Computed values

Formula; Symmetry; Case; Theory; Remark; Surface energy [J/m²]
BaY2O2 (105) surface; I4/mmm; -; r2SCAN+rVV10; -; 0.78
K4Hf5O12 (20-23) surface; P-3m1; -; r²SCAN; -; 1.13
CsAlO2 (100) surface; Fd-3m; -; r²SCAN; -; 1.19
Fe6AlGe; P4/mmm; (001) surface; r²SCAN; -; 2.06
zinc-blende InSb; F-43m; (110) surface; r2SCAN+rVV10; -; 0.55
MgBe2N2 (112) surface; I4/mcm; -; r2SCAN+rVV10; perhaps lowered by a distortion; 0.86
Cd2Ge2AsP3 (10-1) surface; C2; -; r²SCAN; -; 0.77
Nb4CrSi3 (110) surface; I4/mcm; spin-unpolarized; GGA-PBEsol; -; 2.66
MAX-phase Cr2AlC (0001) surface; -; spin-unpolarized; GGA-PBEsol; -; 2.59
LiBaB3S6; Cc; (10-1) surface; r2SCAN+rVV10; -; 0.45
CaPtZn2 (010) surface; Cmcm; -; r²SCAN; -; 0.75
Pd5ZnP (001) surface; P4/mmm; -; r²SCAN; -; 1.43